formula	case	method	remark	binding energy (positive if bound) relative to a free F atom (charge 0 before and after) [eV]	binding energy (positive if bound) relative to a free F atom (Fermi level at the VBM of Si) [eV]	binding energy (positive if bound) relative to a free F atom (Fermi level at mid-gap of Si) [eV]	binding energy (positive if bound) relative to a free F atom (Fermi level at the CBM of Si) [eV]
SiO2/Si(001) interface (model 3)	Si dangling bond (backed by three Si, a model of the Pb1 centre) with added F near the interface, 1.1 Å from interface 1 on the Si side	HSE06	one site in one model; the site was built around H, so may be tight; a lower structure may be missing; not checked against measurements	5.34	5.22	5.34	5.30